Compound & Space group & Case & Method & Result \\
\hline
Ir2RhPt & P4/mmm & neutral Pt-on-Rh antisite, 32-atom cell & HSE06 & DOS near E$_F$ (about ±0.4 eV) 1.008 states/eV per atom \\
MgCdHgTe$_3$ & Cm & - & MACE-MPA-0 (machine-learned potential) & isotropic shear modulus μ (Hill approximation) 12.96 GPa; E$_{VRH}$ 34.51 GPa; isotropic Poisson ratio (VRH) 0.331; aggregate compressional wave velocity V$_P$ 3.053 km/s; transverse acoustic velocity v$_T$ in polycrystalline form 1.534 km/s; Debye temperature from elastic constants 154.9 K \\